The point defect He_{i} in Mo8NiP3 (P1) was studied in r²SCAN, where its binding energy of a single interstitial He atom equals -3.13 eV, its relaxation volume of one He interstitial equals 10.5 Å^3 and its total magnetic moment of the cell with one extra He atom relative to the pristine cell equals 0.00 μ_B.

Within r²SCAN, interstitial He in Zr11C8 (C2/m) is found to have a binding energy of a single interstitial He atom of -0.61 eV, a relaxation volume of one He interstitial of 1.9 Å^3 and a total magnetic moment of the cell with one extra He atom relative to the pristine cell of -0.07 μ_B.

Within r²SCAN, the point defect He_{i} in SrHf8C2N8 (P2/m) (remark: in a cell of 38 atoms) is found to have a binding energy of a single interstitial He atom of -0.23 eV and a relaxation volume of one He interstitial of 1.3 Å^3.

The point defect He_{i} in Ta2Ni4Ir3Al6 (R3m) was studied in r²SCAN, where its binding energy of a single interstitial He atom equals -1.41 eV, its relaxation volume of one He interstitial equals 3.0 Å^3 and its total magnetic moment of the cell with one extra He atom relative to the pristine cell equals 0.00 μ_B.